Calculated properties

With optB88-vdW//r²SCAN+rVV10, we obtain for the reaction [C6H6N]* + GaCl3 → Cl* + [C6H6N]GaCl2 at a full inhibitor layer of aniline (bound by aniline + OH* → C6H6N* + H2O; 4.2 per nm²) on amorphous HfO2 with 6.7×10¹⁴ OH/cm² (A = 1.19 nm² per cell) (remark: not checked against measurements; in the adsorbed product the ligand only bridges to the surface; one patch of a glass that a learned potential made) a reaction energy to the adsorbed products, relative to the separated reactants of -1.22 eV.
With HSE06-D3(BJ)//r²SCAN+rVV10, we obtain for the reaction Ru(tmm)(CO)3 → Ru(tmm)(CO)2* + CO (Ru(tmm)(CO)3 = tricarbonyl(trimethylenemethane)ruthenium) at a full inhibitor layer of 3-hexyne (bound by hexyne + H* → C6H11*; 2.8 per nm²), less one molecule per cell, on (0001) surface of wurtzite CoO bearing 5.7 bridging OH groups per square nanometre, representing cobalt native oxide (A = 1.40 nm² per cell) (remark: not checked against measurements) a reaction energy to the adsorbed products, relative to the separated reactants of 0.54 eV and an overall reaction energy, separated reactants to separated products of 0.54 eV.
Calculations on the reaction CCTBA → Co2(CO)5(C6H10)* + CO (CCTBA = dicobalt hexacarbonyl tert-butylacetylene) on a-Si3N4 with 4.3 NH2/nm² and 4.3 NH/nm² (A = 1.16 nm² per cell) with HSE06-D3(BJ)//r²SCAN+rVV10 (remark: not checked against measurements; its edge-sharing tetrahedra may be unusually reactive; one patch of a glass that a learned potential made; the reference surface relaxed to a lower form; the slab has a lower form) yield a reaction energy to the adsorbed products, relative to the separated reactants of -0.33 eV, an overall reaction energy, separated reactants to separated products of -0.06 eV and an E_des of the gaseous product of 0.27 eV.
Calculations on the reaction Ru(tmm)(CO)3 → Ru(tmm)(CO)2* + CO* (Ru(tmm)(CO)3 = tricarbonyl(trimethylenemethane)ruthenium) at a full inhibitor layer of imidazole (bound by imidazole → C3H3N2* + ½ H2; 4.4 per nm²), less one molecule per cell, on pristine Ru(0001) (A = 1.57 nm² per cell) with optB88-vdW//r²SCAN+rVV10 (remark: not checked against measurements; the inhibitors move aside, over an unknown barrier) yield a reaction energy to the adsorbed products, relative to the separated reactants of -0.37 eV.
Calculations on the reaction SiMe2(nOct)(NMe2) → SiMe2(nOct)* + NMe2* (SiMe2(nOct)(NMe2) = (dimethylamino)dimethyl(octyl)silane) on bare TiN(100) slab (A = 1.78 nm² per cell) with optB88-vdW//r²SCAN+rVV10 (remark: not checked against measurements) yield a ΔE_rxn (separated reactants → adsorbed products, surface annealed) of -1.09 eV.
Calculations on the reaction MoOF4 → MoOF3* + F* at a full inhibitor layer of acetic acid (bound by AcOH → C2H3O* + O* + ½ H2; 3.9 per nm²) on pristine Mo(110) (A = 1.54 nm² per cell) with optB88-vdW//r²SCAN+rVV10 (remark: not checked against measurements) yield a reaction energy to the adsorbed products, relative to the separated reactants of -1.43 eV.
Calculations on the reaction Mo(CO)3(cht·H)* + H2 → Mo(CO)2(cht·H)(H2)* + CO on methylated amorphous SiO2 (a model of SiOCH), with 2.8 Si-CH3 and 1.4 OH per nm², carrying the product of O-H* + Mo(cht)(CO)3 → O-Mo(CO)3(cht·H)* (1.45 nm² cell) with HSE06-D3(BJ)//r²SCAN+rVV10 (remark: not checked against measurements; one patch of a glass that a learned potential made; the precursor's own reaction is doubtful; the slab may have a lower form) yield a reaction energy to the adsorbed products, relative to the separated reactants of 0.63 eV, an overall reaction energy, separated reactants to separated products of 0.88 eV and an E_des of the gaseous product of 0.25 eV.
With rev-vdW-DF2//r²SCAN+rVV10, we obtain for the reaction MoO2Cl2 → MoO2Cl* + Cl* at a full inhibitor layer of aniline (bound by aniline → C6H6N* + ½ H2; 3.5 per nm²) on (2×1) oxygen-covered W(110) surface (½ ML in threefold sites) (A = 1.70 nm² per cell) (remark: not checked against measurements) a reaction energy to the adsorbed products, relative to the separated reactants of 0.43 eV.
Calculations on the reaction Mo(CO)6 → Mo(CO)5* + CO at a full inhibitor layer of octylphosphonic acid (bound by OctPO3H2 → OctPO3H2*; 4.5 per nm²), less one molecule per cell, on amorphous Al2O3 with 7.2×10¹⁴ OH/cm² (A = 1.11 nm² per cell) with HSE06-D3(BJ)//r²SCAN+rVV10 (remark: not checked against measurements; one patch of a glass that a learned potential made; the reference layer relaxed to a lower form; the slab has a lower form) yield a reaction energy to the adsorbed products, relative to the separated reactants of 1.34 eV.
With rev-vdW-DF2//r²SCAN+rVV10, we obtain for the reaction C2H3O2* + H2 → AcOH + H* at a full inhibitor layer of acetic acid (bound by AcOH → C2H3O2* + ½ H2; 5.2 per nm²) on bare cubic TaN(100), distorted (1.54 nm² cell) (remark: r2SCAN+rVV10 missed its lab check on layers' densities and losses; the ideal slab's distortion is peculiar to this cell) a reaction energy to the adsorbed products, relative to the separated reactants of 0.93 eV.
Calculations on the reaction O-H* + HfCl4 → O-HfCl3* + HCl at a full inhibitor layer of (dimethylamino)trimethylsilane (bound by SiMe3(NMe2) + H* → SiC3H9* + C2H7N; 2.3 per nm²), less one molecule per cell, on hydroxylated rutile SnO2(110) carrying 4.7 terminal OH per nm² and 4.7 bridging OH per nm² (A = 1.29 nm² per cell) with optB88-vdW//r²SCAN+rVV10 (remark: not checked against measurements; sensitive to the slab's thickness) yield a reaction energy to the adsorbed products, relative to the separated reactants of -1.09 eV and an overall reaction energy, separated reactants to separated products of -0.90 eV.
Calculations on the reaction C5H13O2Si* + H* → C3H8 + C2H6O2Si* at a full inhibitor layer of trimethoxy(propyl)silane (bound by Si(nPr)(OMe)3 + H* → SiC5H13O2* + CH4O; 2.0 per nm²) on a-WO3 with 4.1 OH/nm² (W native oxide model) (A = 1.46 nm² per cell) with ωB97M-V//r²SCAN+rVV10 (remark: r2SCAN+rVV10 missed its lab check on layers' densities and losses; one patch of a glass that a learned potential made) yield a heat of reaction at the DFT energy level (ΔE), to adsorbed products of 1.81 eV.
With optB88-vdW//r²SCAN+rVV10, we obtain for the reaction Cu-[C4H11Si]* + HfCl4 → Cu-HfCl3* + [C4H11Si]Cl at a full inhibitor layer of butylsilane (bound by SiH3(nBu) → SiC4H11* + ½ H2; 6.1 per nm²), less one molecule per cell, on pristine Cu(111) (A = 1.48 nm² per cell) (remark: not checked against measurements) a reaction energy to the adsorbed products, relative to the separated reactants of 1.43 eV and an overall reaction energy, separated reactants to separated products of 0.93 eV.
With rev-vdW-DF2//r²SCAN+rVV10, we obtain for the reaction Ru(EtCp)* + H2 → RuH* + EtCpH on Si(100)-(2×1), with one H on each dimer atom, carrying the product of Si-H* + Ru(EtCp)(dmpd) → Si-Ru(EtCp)* + Hdmpd (A = 1.18 nm² per cell) (remark: not checked against measurements; other bonds change too; the reference surface relaxed to a lower form) a reaction energy to the adsorbed products, relative to the separated reactants of -1.04 eV, an overall reaction energy, separated reactants to separated products of 1.36 eV and an E_des of the gaseous product of 2.40 eV.
With rev-vdW-DF2//r²SCAN+rVV10, we obtain for the reaction C3H9Si* + H2O → C3H10OSi + H* at a full inhibitor layer of (dimethylamino)trimethylsilane (bound by SiMe3(NMe2) + H* → SiC3H9* + C2H7N; 2.5 per nm²) on amorphous-like RuO2 layer on Ru(0001) with 3.8 surface OH per nm² (modelling Ru's native oxide) (A = 1.57 nm² per cell) (remark: r2SCAN+rVV10 missed its lab check on layers' densities and losses; its electronic state is in doubt; one patch of a glass that a learned potential made) a reaction energy to the adsorbed products, relative to the separated reactants of -0.08 eV, an overall reaction energy, separated reactants to separated products of 0.57 eV and an E_des of the gaseous product of 0.66 eV.